Simulation summary

When orthorhombic Hf2N2S in Immm, #71 is calculated with r2SCAN+rVV10, the net magnetic moment is 0.00 μB per atom. We ran r2SCAN on hexagonal PbTl4Pt3Rb2 in P6/mmm, #191 and found that its net magnetic moment is 0.00 μB per atom. When monoclinic AlNi7Sb2 in C2/m, #12 is calculated with r2SCAN, the net magnetic moment is 0.00 μB per atom. When orthorhombic Pt2AcGe in Cmcm, #63 is calculated with r2SCAN, the net magnetic moment is 0.00 μB per atom. We ran r2SCAN on Ba2HIO6 in Cm and found that its net magnetic moment is 0.00 μB per atom. We ran PBE on IrPdCuSn in F-43m and found that its net magnetic moment is 0.00 μB per atom. We ran r2SCAN+rVV10 on tetragonal protactinium monocarbide in P4/mmm, #123 and found that its net magnetic moment is 0.00 μB per atom. We ran r2SCAN on trigonal In3Ni2 in P-3m1, #164 and found that its net magnetic moment is 0.00 μB per atom. We ran r2SCAN on trigonal TiLaSbO6 in P312, #149 and found that its net magnetic moment is 0.00 μB per atom. When trigonal Mg2CaAs2 in P-3m1, #164 is calculated with r2SCAN+rVV10, the net magnetic moment is 0.00 μB per atom. When rock-salt RbH in Fm-3m is calculated with r2SCAN, the net magnetic moment is 0.00 μB per atom. We ran r2SCAN on tetragonal ScLaSi in P4/nmm, #129 and found that its net magnetic moment is 0.55 μB per atom. We ran vdW-DF-cx on trigonal IrTeI in P3m1, #156 and found that its net magnetic moment is 0.00 μB per atom. When TlBiMoO6 in Cm is calculated with r2SCAN+U, the net magnetic moment is 0.00 μB per atom. When tetragonal Ca3Na2K2H10 in I4/mmm, #139 is calculated with r2SCAN, the net magnetic moment is 0.00 μB per atom. We ran PBE on tetragonal NiTh in I41/amd, #141 and found that its net magnetic moment is 0.00 μB per atom.